## ditantalum nitride (P-31m), tin substitutional on tantalum (Sn_Ta), chemical-potential range limited by precipitation of the pure elements or by vacancies forming spontaneously, without other compounds as competing phases
PBEsol on r2SCAN geometries results
remark: not checked against measurements
defect formation energy of dissolved Sn, Ta-rich chemical potentials, bulk Sn reference: 3.59 eV
defect formation energy of dissolved Sn, N-rich chemical potentials, bulk Sn reference: 2.01 eV

## interstitial Ru in amorphous Al2SiO5, q = -1 e, Fermi level in mid-gap, arithmetic mean over the global-minimum sites of the cells
PBEsol on r2SCAN geometries results
remark: not checked against measurements; a learned potential made the glass
insertion energy relative to bulk Ru: 5.35 eV
incorporation energy relative to an isolated Ru atom: -2.42 eV

## niobium mononitride (P-6m2), tungsten interstitial defect (W_i)
RPBE on r2SCAN geometries results
remark: not checked against measurements
E_sol(W) vs. bulk W: 11.47 eV

## an extra Co atom in fluorosilicate glass (SiOF) with 7% F, charge 0, mean over cells' lowest sites
r2SCAN+rVV10 on r2SCAN geometries results
remark: not checked against measurements; the glass is a bond-switching model
insertion energy relative to bulk Co: 3.66 eV
incorporation energy relative to an isolated Co atom: -1.23 eV

## tantalum disilicide (P6_222), ruthenium interstitial defect (Ru_i)
PBEsol on r2SCAN geometries results
remark: not checked against measurements
E_sol(Ru) vs. bulk Ru: 2.85 eV

## platinum (Fm-3m), vacancy-trapped nitrogen, N adjacent to 4 Pt, relative to the vacancy-free host and N2 gas
RPBE on rescaled r2SCAN geometries results
remark: not checked against measurements; run without spin, though r2SCAN would give the crystal moments; a site further from the vacancy may bind it more
dissolution energy neglecting zero-point vibrations: 2.75 eV
solution energy including r2SCAN zero-point energy: 2.79 eV

## amorphous SiC:H with a hydrogen content of 42 at.% (simulation cell Si40C44H60), one H2 molecule, guest in the most stable position of one cell, its centre 2.3 Å from the nearest atom of the empty glass, nearest guest–host pair H–H at 2.07 Å
r2SCAN+rVV10 results
remark: not checked against measurements; the glass is a bond-switching model
dissolution energy (referenced to the free gas, negative if favorable): -0.11 eV
ZPE term in the dissolution energy: 0.07 eV

## TiTaN2 (I4_1/amd), copper substitutional on nitrogen (Cu_N), ordered alloy
RPBE on r2SCAN geometries results
remark: not checked against measurements
solution energy of Cu relative to bulk Cu and N2: 4.91 eV